Simulation summary

We ran Stillinger-Weber (force field) on HgZn3Se2Te2 [R3m] (remark: without LO-TO splitting) and found that its top optical phonon is 311 cm-1.
Measurements on HfS2 (P-3m1) find a bulk modulus of 31.9 GPa. We ran r2SCAN+rVV10 on HfS2 (hafnium(IV) sulfide) [R-3m, #166] and found that its bulk modulus is 39 GPa.
We ran DFT-HSE06 on In3Al2GaN5As [Cm, #8] (-1.5% strain applied along the [010] axis) and found that its density of states within about 0.4 eV of the Fermi level is 0.052 states/eV per atom.
We ran DFT-HSE06 on LiCaFeO3 [C2, #5] (remark: doubtful: it includes the strain energy of another functional's geometry) and found that its energy of formation is -2.2 eV/atom.
We ran SevenNet-0 (machine-learned potential) on Fe5Co2Pd [I-4m2, #119] (+1.5% biaxial strain parallel to (001)) (remark: doubtful: it relaxed to a cell whose proportions differ from the given one's by over 8%) and found that its energy relative to the unstrained cell is 2.458 meV/atom and its mean in-plane stress, positive in tension is 2.349 GPa.
When RbAlPH [P63mc] is calculated with DFT (LDA), the energy of formation is -0.5 eV/atom.
When Pb4Po3Te [Pm-3m] is calculated with DFT-HSE06, the bulk modulus is 40 GPa.
When Sc2Ni2O7 [Fd-3m, #227] is calculated with PET-OMAD-S (machine-learned potential), the volume is 10 Å³/atom.
We ran DFT (LDA) on CaGeTe2 [P4/mmm, #123] (remark: doubtful: it includes the strain energy of another functional's geometry) and found that its energy relative to the R-3m order is -20.58 meV/atom.
When Ca3YTe4 [Cmmm, #65] is calculated with DFT-HSE06, the computed band gap is 0.0 eV.
When Cs2Ca2PAs [P4mm] is calculated with DFT (LDA), the energy of formation is -1.0 eV/atom.
As measured, CdO (Fm-3m) has an optical gap of 2.5 eV. We ran DFT-HSE06 on wurtzite cadmium monoxide and found that its computed band gap is 1.1 eV.
When TiFePtNi [P4mm, #99] is calculated with WC (remark: doubtful: it includes the strain energy of another functional's geometry), the energy of formation is -0.4 eV/atom.
When CaOsPtSi2 [I-4m2, #119] is calculated with DFT (LDA), the density of states within about 0.2 eV of the Fermi level is 0.306 states/eV per atom.
We ran DFT-PBEsol on TaCoCu2Al4 [P4/mmm, #123] and found that its density of states within about 0.2 eV of the Fermi level is 0.584 states/eV per atom and its spin polarisation near the Fermi level is -10.89 %.
We ran DFT-r2SCAN on NaInSbH [P63mc, #186] and found that its hole mass (harmonic mean over directions) is 0.204 m_e.
When MnCo2Mg3 [P4/mmm, #123] (keeping the MnCo2Tl3 lattice) is calculated with DFT-r2SCAN, the mean distance to the nearest neighbour is 2.732 Å and the mean distance from the Mg site to its first shell of neighbours is 2.980 Å.
When PbWS2Se2 [P-3m1, #164] is calculated with DFT-r2SCAN, the density of states within about 0.2 eV of the Fermi level is 0.357 states/eV per atom.
When TaWCr2C4 [C2/m, #12] is calculated with DFT-HSE06 (remark: doubtful), the volume is 10 Å³/atom.
When stannite Cu2CdSnTe4 (+3% [100] uniaxial strain, lateral dimensions fixed) is calculated with DFT-HSE06, the computed smallest direct gap is 0.555 eV.
We ran DFT-r2SCAN on CaTa7O9 [P4/mmm, #123] (keeping the BaTa7O9 lattice) and found that its computed band gap is 0.0 eV.
We ran PET-OMat-S (machine-learned potential) on D03-ordered triiron aluminide and found that its volume is 12 Å³/atom.
We ran PET-MAD-S 1.6+D3(BJ) (machine-learned potential) on Sr8SnPbO12 [R-3, #148] (+1% strain applied along the [11-20] axis) and found that its energy relative to the unstrained cell is 0.509 meV/atom and its uniaxial stress, positive in tension is 1.043 GPa.
We ran HISS on Sr6AlGaO2 [P4/mmm] (P4/mmm order with 67% unlike pairs) (remark: doubtful: it includes the strain energy of another functional's geometry) and found that its energy relative to the Fm-3m order is -0.115 meV/atom.
We ran rSCAN on CdGa2O4 (cadmium gallium oxide) [P-42m, #111] and found that its volume is 14 Å³/atom.
We ran DFT-r2SCAN on Ba2LuWO6 [P4/mmm, #123] (P4/mmm configuration, 67% heteroatomic pairs) and found that its volume is 15 Å³/atom.
We ran DFT-r2SCAN on Sc5RuAg4 [P4/mmm, #123] and found that its elastic constant C33 is 128.6 GPa, its elastic constant C44 is 44.64 GPa, its Poisson's ratio (Hill average) is 0.324, its longitudinal speed of sound in a polycrystal is 4.793 km/s, its transverse speed of sound in a polycrystal is 2.444 km/s and its elastic Debye temperature is 304.9 K.
We ran HSEsol on Ag3P11 [Cm] (at 3 GPa) and found that its computed smallest direct gap is 1.843 eV.
We ran OFR2 on SnGePb4 [Cm, #8] (at 4 GPa) and found that its density of states within about 0.2 eV of the Fermi level is 0.178 states/eV per atom.
When In3Te2 [R-3m, #166] is calculated with PET-MAD-S 1.6 (machine-learned potential), the elastic constant C44 is 19.42 GPa, the Poisson's ratio (Hill average) is 0.273, the longitudinal speed of sound in a polycrystal is 2.856 km/s, the transverse speed of sound in a polycrystal is 1.596 km/s and the elastic Debye temperature is 168.9 K.
We ran SevenNet-l3i5 (machine-learned potential) on Ru6Rh6CuNi3 [Fmm2, #42] and found that its shear modulus (Hill average) is 64.84 GPa, its Young's modulus (Hill average) is 179.3 GPa, its Poisson's ratio (Hill average) is 0.383, its longitudinal speed of sound in a polycrystal is 5.496 km/s, its transverse speed of sound in a polycrystal is 2.394 km/s and its elastic Debye temperature is 338.7 K.
When Hf4NbCN4 [R3m, #160] is calculated with BEEF-vdW (remark: doubtful: it includes the strain energy of another functional's geometry), the energy of formation is -1.4 eV/atom.